{"compound": "GaPTeS3", "space_group": "P1", "method": "r2SCAN+rVV10", "G-modulus [GPa]": 16.2, "E [GPa]": 40.2, "Poisson ratio": 0.24, "theoretical density [g/cc]": 3.57, "bulk modulus of elasticity [GPa]": 23.7, "universal anisotropy index (5G_V/GR + KV/KR − 6)": 3.6}
{"compound": "Er2Al3Si2", "space_group": "C2/m", "method": "r²SCAN", "G-modulus [GPa]": 73.5, "E [GPa]": 176, "Poisson ratio": 0.20, "theoretical density [g/cc]": 6.05, "bulk modulus of elasticity [GPa]": 95.9, "universal anisotropy index (5G_V/GR + KV/KR − 6)": 0.20}
{"compound": "Zr5AgPb3", "space_group": "P63/mcm", "method": "r²SCAN", "G-modulus [GPa]": 51.8, "E [GPa]": 134, "Poisson ratio": 0.29, "theoretical density [g/cc]": 9.75, "bulk modulus of elasticity [GPa]": 108, "universal anisotropy index (5G_V/GR + KV/KR − 6)": 0.27}
{"compound": "BaMg5", "space_group": "P6/mmm", "method": "r²SCAN", "G-modulus [GPa]": 20.0, "E [GPa]": 48.7, "Poisson ratio": 0.22, "theoretical density [g/cc]": 2.45, "bulk modulus of elasticity [GPa]": 28.9, "universal anisotropy index (5G_V/GR + KV/KR − 6)": 0.30}
{"compound": "MgAg3In3", "space_group": "R-3", "method": "r²SCAN", "G-modulus [GPa]": 30.1, "E [GPa]": 77.7, "Poisson ratio": 0.29, "theoretical density [g/cc]": 7.40, "bulk modulus of elasticity [GPa]": 59.5, "universal anisotropy index (5G_V/GR + KV/KR − 6)": 0.86}
{"compound": "SrIn2Ge2", "space_group": "P-3m1", "method": "r²SCAN", "G-modulus [GPa]": 29.5, "E [GPa]": 73.5, "Poisson ratio": 0.25, "theoretical density [g/cc]": 5.74, "bulk modulus of elasticity [GPa]": 47.8, "universal anisotropy index (5G_V/GR + KV/KR − 6)": 0.30}
{"compound": "La4In3Sn", "space_group": "Pmm2", "method": "r²SCAN", "G-modulus [GPa]": 27.1, "E [GPa]": 69.1, "Poisson ratio": 0.27, "theoretical density [g/cc]": 6.41, "bulk modulus of elasticity [GPa]": 51.1, "universal anisotropy index (5G_V/GR + KV/KR − 6)": 0.80}
{"compound": "SnGe2Se6", "space_group": "C2/c", "method": "r2SCAN+rVV10", "G-modulus [GPa]": 13.8, "E [GPa]": 34.5, "Poisson ratio": 0.25, "theoretical density [g/cc]": 4.85, "bulk modulus of elasticity [GPa]": 22.5, "universal anisotropy index (5G_V/GR + KV/KR − 6)": 2.0}
{"compound": "Sc3Ru3Ge2P", "space_group": "P-62m", "method": "r²SCAN", "G-modulus [GPa]": 101, "E [GPa]": 251, "Poisson ratio": 0.25, "theoretical density [g/cc]": 7.23, "bulk modulus of elasticity [GPa]": 164, "universal anisotropy index (5G_V/GR + KV/KR − 6)": 0.11}
{"compound": "Sn5Te7", "space_group": "C2/m", "method": "r2SCAN+rVV10", "G-modulus [GPa]": 13.3, "E [GPa]": 34.9, "Poisson ratio": 0.31, "theoretical density [g/cc]": 6.34, "bulk modulus of elasticity [GPa]": 29.9, "universal anisotropy index (5G_V/GR + KV/KR − 6)": 0.59}
{"compound": "ErBe13", "space_group": "Fm-3c", "method": "r²SCAN", "G-modulus [GPa]": 133, "E [GPa]": 288, "Poisson ratio": 0.08, "theoretical density [g/cc]": 3.62, "bulk modulus of elasticity [GPa]": 115, "universal anisotropy index (5G_V/GR + KV/KR − 6)": 0.04, "experimental value": "density = 3.543 g/cm³ (X-ray density)"}
{"compound": "MgTi2O5", "space_group": "P21", "method": "r²SCAN", "G-modulus [GPa]": 78.6, "E [GPa]": 205, "Poisson ratio": 0.30, "theoretical density [g/cc]": 3.66, "bulk modulus of elasticity [GPa]": 172, "universal anisotropy index (5G_V/GR + KV/KR − 6)": 0.30, "experimental value": "MgTi2O5 (Cmcm): Young's modulus = 250 GPa (298 K), density = 3.58 g/cm³; MgTi2O5 (karrooite, pseudobrookite type, Cmcm): bulk modulus = 165 GPa (ordered cations, isothermal, K' fixed at 4, high-pressure X-ray diffraction)"}